## GaN:Ti (P63mc, [Ti] = 1.2×10²¹ cm⁻³, 2.78% of Ga sites), periodic array of neutral dopants, at the undoped r2SCAN lattice, site symmetry m, no spin-orbit coupling
HSE06 on r2SCAN geometries results
remark: not checked against measurements; another form is close in energy, and other methods may prefer it
calculated centroid of the majority-spin Ti d-derived in-gap level, measured from the valence band maximum: 2.49 eV
calculated onset of the majority-spin Ti d-derived gap states above the VBM: 2.45 eV
calculated top of the majority-spin Ti d level in the gap above the valence band edge: 2.55 eV
occupancy of the majority-spin in-gap Ti d level: 100 %
localization on Ti of the majority-spin Ti d level in the gap: 82 %